Computed values

## clean (10-10) surface of AlN, surface N atom (bonded to 3 Al, and to Ti of the adsorbate; level with the adsorbate-free surface's top heavy atom) beside the adsorbed product of the step Ti(NMe2)4 → Ti(NMe2)3* + NMe2*, 1.08 nm⁻² coverage
r2SCAN on r2SCAN+rVV10 geometries results
remark: the product may have lower forms
Q$_{Bader}$ of N (ground state): -2.13 e
final-state Bader charge of N, including the core-hole charge: -1.66 e

## bare TiN(100), surface N atom (bonded to 5 Ti, and to Al of the adsorbate; 0.2 Å above the adsorbate-free surface's top heavy atom) beside intact adsorbed AlMeCl2, coverage 0.86 per nm²
r2SCAN on r2SCAN+rVV10 geometries results
Q$_{Bader}$ of N (ground state): -2.04 e
final-state Bader charge of N, including the core-hole charge: -1.65 e

## fluorinated monoclinic HfO2(001), with 7.6 bridging F per nm², N atom (bonded to 2 C and Si, and to Hf of the surface) of intact adsorbed SiMe2(NMe2)2, coverage 0.95 per nm²
r2SCAN on r2SCAN+rVV10 geometries results
remark: one of several forms of this termination; the surface is metastable, as it has a lower form
Q$_{Bader}$ of N (ground state): -1.44 e
final-state Bader charge of N, including the core-hole charge: -1.29 e
screening electrons gained by the adsorbate with the core hole (Bader count, which overstates charge transfer): 0.16

## gallium nitride, scandium incorporated on the gallium sublattice neighboring zinc incorporated on the gallium sublattice, net charge -1 e
r²SCAN results
q$_{Bader}$(N) for one atom 1.2 Å from the defect center: -1.65 e
q$_{Bader}$(N) for one atom 2.2 Å from the defect center: -1.67 e
average net Bader charge of 2 nitrogen atoms at a distance of 2.6 Å from the defect centre: -1.61 e
q$_{Bader}$(Ga) for one atom 2.8 Å from the defect center: 1.61 e
average net Bader charge of 2 nitrogen atoms at a distance of 3.2 Å from the defect centre: -1.67 e
q$_{Bader}$(N) for one atom 3.5 Å from the defect center: -1.61 e

## bare cubic TaN(100), distorted, N atom (bonded to 2 C and Zr, and to Ta of the surface; N-C 1.47 to 1.48 Å, N-Zr 2.18 Å, N-surface Ta 2.34 Å) of intact adsorbed Zr(NEtMe)4, coverage 0.65 per nm²
r2SCAN on r2SCAN+rVV10 geometries results
remark: the thin slab distorts; the surface is metastable, as it has a lower form
Q$_{Bader}$ of N (ground state): -1.29 e

## pristine (10-10) facet of β-phase Si$_{3}$N$_{4}$, surface N atom (bonded to 3 Si, and to Hf of the adsorbate; 0.3 Å above the adsorbate-free surface's top heavy atom) beside intact adsorbed Hf(NMe2)4, 0.76 nm⁻² coverage
r2SCAN on r2SCAN+rVV10 geometries results
remark: at best metastable, as a reacted form is lower; a bond of the surface opens
Q$_{Bader}$ of N (ground state): -2.28 e
final-state Bader charge of N, including the core-hole charge: -1.71 e